formula; symmetry; functional; result
Ge3SiSn2; P3m1; GGA-PBEsol; "C33 120.8 GPa; C44 32.55 GPa; Poisson's ratio νH in the Hill approximation 0.252; empirically predicted hardness HV 5.307 GPa; longitudinal wave speed cL in a polycrystal 4.546 km s⁻¹; polycrystalline transverse sound velocity 2.618 km s⁻¹"
Bi4P2S3; P-3m1; rVV10; "C33 54.99 GPa; C44 29.23 GPa; Poisson's ratio νH in the Hill approximation 0.237"